First-principles data

Cs₂PbSeSO₈ in R3m was studied in LDA (remark: doubtful: it includes the strain energy of another functional's geometry), where its ΔH_mix relative to Cs₂PbSe₂O₈ (R-3m) and Cs₂PbS₂O₈ (R-3m) equals 3.227 meV/atom.